{"formula": "Li2TaNbO6", "sg": "R3", "case": "neutral vacant Ta site, 40-atom cell", "xc": "WC", "total magnetic moment per cell [μ_B]": 5, "largest on-site spin moment [μ_B]": 0.997}
{"formula": "ordered In0.5Ga0.5Sb(11-20) surface", "sg": "P3m1", "case": "6.7 Å film", "xc": "PBEsol", "computed electronic band gap [eV]": 0.47, "experiment": "bulk In0.5Ga0.5Sb (alloy, F-43m): band gap = 0.34 eV"}
{"formula": "InBi", "case": "(100) surface slab, about 10 Å thick, with As for the outermost Bi", "xc": "PBE", "workfunction [eV]": 4.23}
{"formula": "Sn5SiC6", "sg": "P31m", "xc": "SevenNet-l3i5 (machine-learned potential)", "atomic volume [Å^3/atom]": 15.1}
{"formula": "PbZnSe2", "sg": "R3m", "xc": "PET-MAD-S 1.6+D3(BJ) (machine-learned potential)", "K0 [GPa]": 24}
{"formula": "Li2O", "sg": "R-3m", "case": "neutral vacant O site, under +1.6% of biaxial strain in the (111) plane, 24-atom cell, O-rich", "xc": "MACE-MPA-0 (machine-learned potential)", "E_form [eV]": 7.16}
{"formula": "NbSeSBr2", "sg": "C2/m", "xc": "r2SCAN", "mh* (harmonic average over directions) [mₑ]": 1.819}
{"formula": "Lu2GaAlO6", "sg": "C2/m", "xc": "SevenNet-0 (machine-learned potential)", "ΔHf [eV/atom]": -2.97}
{"formula": "Cu3Al(100) surface", "sg": "Pmmn", "case": "6.3 Å film", "xc": "r2SCAN", "mean NN distance [Å]": 2.546, "geometric slab thickness excluding atomic radii [Å]": 4.355, "shortest interatomic contact [Å]": 2.523}
{"formula": "rhombohedral Sb", "sg": "R-3m", "case": "neutral C interstitial, 32-atom cell", "xc": "PBEsol", "max. displacement of host atoms [Å]": 0.728}
{"formula": "Sn3Ge4Si2C", "sg": "Cm", "xc": "GFN1-xTB (tight binding)", "Voigt–Reuss–Hill shear modulus [GPa]": 26.42, "E_Hill [GPa]": 70.86, "max. Γ phonon freq. (computed cell) [cm^-1]": 585.2, "νH": 0.341, "empirically estimated Vickers hardness [GPa]": 3.990, "longitudinal acoustic velocity (polycrystalline average) [km s⁻¹]": 4.510}
{"formula": "ordered Ge0.5Si0.5O2(001) surface", "sg": "P21/c", "case": "4.7 Å film", "xc": "MACE-MPA-0 (machine-learned potential)", "surface energy σ [J/m2]": 0.82}
{"formula": "rock-salt SrO", "sg": "Fm-3m", "case": "(110) surface, 3.6 Å film", "xc": "PBEsol", "remark": "doubtful: it includes the strain energy of another functional's geometry", "surface energy σ [J/m2]": 0.97}
{"formula": "CdZnP2S6", "sg": "C2", "xc": "PBE+D3(BJ)", "ΔHf [eV/atom]": -0.51}
{"formula": "Zr2CN(11-20) surface", "sg": "R-3m", "case": "9.8 Å film", "xc": "optB88-vdW", "remark": "doubtful: it includes the strain energy of another functional's geometry", "surface energy σ [J/m2]": 3.24}
{"formula": "Ga4P3N", "sg": "P3m1", "xc": "PBE", "atomic volume [Å^3/atom]": 18.5}